Within DFT (PBEsol), rock-salt BaTe (space group No. 225) (-1.5% axial strain in the [111] direction) (remark: without LO-TO splitting) is found to have a top zone-centre optical mode of 97 cm^-1.
Within DFT (PBE), Co1 Ru3 Si4 (space group No. 6) (-1.5% axial strain in the [100] direction) is found to have a density of states N(E) averaged over approximately EF ± 0.2 eV of 0.640 states/eV per atom, a spin polarization ratio near the Fermi energy of -4.73 %, a highest spin magnetic moment among all atomic sites of 0.492 Bohr magnetons, an E_strain of 2.792 meV atom⁻¹ and a σ_uniaxial (tensile > 0) of -4.396 GPa.
Within DFT (PBE), rock-salt ScN is found to have a Hill-averaged shear modulus GH of 155.0 GPa, an E_VRH of 369.0 GPa, a total-energy difference E − E_P63/mmc of -101.1 meV atom⁻¹, a polycrystalline Poisson's ratio ν (Hill average) of 0.191, a longitudinal sound speed in the polycrystalline material of 9.771 km s⁻¹ and an isotropic aggregate VS of 6.041 km s⁻¹.
Ba2 O6 Pb1 Zr1 (space group No. 123) was studied in PW91, where its effective mass of electrons equals 0.19 m0.
Within DFT (PBE), C1 Si1 Ta1 V1 (space group No. 160) (at a pressure of 10 GPa) is found to have a relative volume variation of -4.683 %.
ordered NiS0.5Se0.5 (space group No. 166) was studied in vdW-DF, where its bulk elastic modulus equals 108 GPa.
Within TPSS, Mg4ZrN4 (space group P-43m) (+1.5% biaxial strain in the (001) plane, other dimensions held) is found to have an effective mass of electrons of 0.35 m0.
ordered PbSi0.5Ge1.5 (space group No. 156) (ε_biax = +3% in the (0001) plane) was studied in revPBE, where its density of states N(E) averaged over approximately EF ± 0.2 eV equals 0.178 states/eV per atom.
Within SevenNet-l3i5 (machine-learned potential), Fe2 Ga1 Pb1 Pr1 (space group No. 107) (remark: not the ground state; without LO-TO splitting) is found to have a top zone-centre optical mode of 222 cm^-1.
Within PBE+D3(BJ), Pt1 S2 Se2 Ti1 (space group No. 156) is found to have a volume per atom of 20.1 A^3/atom.
Within LAK, Bi2 Si1 Zn1 (space group No. 156) is found to have a computed Eg of 0.00 eV.
Na1 Pb3 (space group No. 221) was studied in PET-OMAD-S (machine-learned potential), where its E_form equals -0.13 eV/atom.
Within DFT (PBE), monoclinic KO3Cl (space group No. 11) (remark: doubtful: it includes the strain energy of another functional's geometry) is found to have an E_form of -0.73 eV/atom. Experiment gives it a formation enthalpy of -0.82444 eV/atom (298.15 K).
Co2 Ni1 Pd1 (space group No. 11) was studied in DFT (PBE), where its net spin moment equals 1.10 μ_B/atom.
Within DFT (PBE), K1 Zn2 (space group No. 227) (remark: doubtful) is found to have a density of states N(E) averaged over approximately EF ± 0.2 eV of 0.539 states/eV per atom.
Within DFT (PBE), Ti2CSn MAX phase (ε_biax = +0.8% in the (0001) plane) is found to have a density of states N(E) averaged over approximately EF ± 0.2 eV of 0.454 states/eV per atom.
Within DFT (PBE), As1 Na6 P1 Se8 (space group No. 81) (ε_biax = +0.75% in the (001) plane) is found to have a volume per atom of 25.7 A^3/atom.
Cd5S2SeTe2 (space group R3m) (-1% biaxial strain in the (0001) plane) was studied in DFT (PBEsol), where its volume per atom equals 28.7 A^3/atom.
Within DFT (PBEsol), a nanosheet of Ge1 S6 Ta1 V1 (uniaxially strained in-plane by +3%, normal to a shortest lattice vector) is found to have an electron affinity (EA) of 5.46 eV.
O8 Si3 Ti1 (space group No. 160) (-1.5% axial strain in the [1-100] direction) was studied in DFT (PBEsol), where its a equals 5.329 Å, its unit cell dimension c equals 27.04 Å, its ρ equals 1.928 g/cc, its average nearest-neighbor distance ⟨dNN⟩ equals 1.628 Å, its smallest first-neighbour distance of titanium equals 1.764 Å and its longest Ti–X distance (X = first-shell neighbor) equals 1.814 Å.
Within MACE-MPA-0+D3(BJ) (machine-learned potential), Cd1 Sb1 (space group No. 61) (ε_biax = -0.75% in the (001) plane) is found to have an E_strain of 0.779 meV atom⁻¹ and a mean in-plane stress (negative in compression) of -0.582 GPa.
Within PET-OMat-S (machine-learned potential), Cs2MoCl3Br3 (space group R3m) is found to have a Hill-averaged shear modulus GH of 4.01 GPa, an E_VRH of 10.41 GPa, an elastic stiffness constant C11 of 14.98 GPa, an elastic stiffness constant C12 of 5.94 GPa, an elastic stiffness constant C13 of 5.05 GPa and an elastic stiffness constant C33 of 15.41 GPa.
WMoN2 (space group P-3m1) (-1.5% uniaxial strain along [0001]) was studied in DFT (PBE), where its density of states N(E) averaged over approximately EF ± 0.2 eV equals 0.440 states/eV per atom, its Fermi-surface average of vF equals 7.271 10⁵ m/s, its E_strain equals 4.857 meV atom⁻¹ and its σ_uniaxial (tensile > 0) equals -10.05 GPa.
Within DFT-LDA, a sheet of ZrSeTe (on the lattice of MoSeTe) is found to have a density of states N(E) averaged over approximately EF ± 0.2 eV of 1.045 states/eV per atom.